Computed values

Formula	Space group	Case	Functional	Remark	Result
ordered Si₀.₂₅Ge₁.₇₅Mo	Pm	(001)-plane biaxial strain: +0.5%	r2SCAN	-	volume per atom 15.7 Å³/atom
CuCoPtNi	Pmmm	-	PET-OMat-S (machine-learned potential)	-	volume per atom 12.4 Å³/atom
CsNaBeF4	P63	-	HSE06@PBE	-	theoretical band gap 8.53 eV
TaNbN2	Ama2	-	PBE	-	ρ_calc 11.46 g/cm3; ⟨dNN⟩ 2.229 angstrom; length of lattice vector a 5.782 angstrom; b 5.912 angstrom; unit-cell parameter c 10.24 angstrom
ordered Ta₀.₅Nb₀.₅O₂	Pmmm	uniaxially strained by -1.2% along [010]	vdW-DF-C09	-	near-Fermi-level density of states (DOS, window half-width ≈ 0.4 eV) 0.433 states/eV per atom
Ga₃B₂N₅	I4̄m2	applied [001]–[110] shear of +3%	r2SCAN	-	⟨dNN⟩ 1.743 angstrom; minimum first-shell coordination distance d_min of N 1.644 angstrom; longest N–X distance (X = first-shell neighbor) 1.902 angstrom
InTlNSb	P3m1	-	PBEsol	-	D(EF) 0.433 states/eV per atom
NbRe₃S₄Te₄	R3m	-	PET-MAD-S 1.6 (machine-learned potential)	-	lowest zone-center optical phonon frequency (negative if imaginary) 88.90 cm^-1
EuPd2Sn2	P4/nmm	-	PBE+U	-	volume per atom 23.6 Å³/atom
ordered Mg₀.₅Cd₀.₅SnO₃	R3	(0001)-plane biaxial strain: +1%	PBE	-	lattice strain Δd/d0 of the (0001) planes -0.811 %
Li₃Au	Fm3̄m	-	PET-OMat-S (machine-learned potential)	-	polycrystalline shear modulus in the Voigt-Reuss-Hill approximation 9.56 GPa; modulus of elasticity (Hill average) 26.25 GPa; second-order elastic constant C11 36.34 GPa; second-order elastic constant C12 33.74 GPa; second-order elastic constant C44 25.94 GPa; VRH Poisson's ratio 0.374
Ca₂Cr₂O₅	Pbam	-	MACE-MPA-0 (machine-learned potential)	not the ground state	volume per atom 12.1 Å³/atom
trilithium bismuthide	P6₃/mmc	-	PBEsol	doubtful	static relative permittivity 13.9
Pt₆GeSi₂	P6̄	uniaxially strained by +2% along [0001]	SCAN	-	near-Fermi-level density of states (DOS, window half-width ≈ 0.2 eV) 0.203 states/eV per atom
ReMoWO₉	P3m1	-	PET-MAD-S 1.6 (machine-learned potential)	-	volume per atom 13.5 Å³/atom
In4GaAl2P7	R3m	+3% uniaxial strain along [11-20], other dimensions held	PBE	-	⟨dNN⟩ 2.469 angstrom; minimum first-shell coordination distance d_min of P 2.380 angstrom; longest P–X distance (X = first-shell neighbor) 2.600 angstrom